First-principles data

C3 Hf2 Nb2(31-1) [#12]
functional: RPBE
remark: on (31−1), C next to Hf and Nb, O to Nb
RPBE energy of CO fragments coadsorbed on neighboring sites: -2.78 eV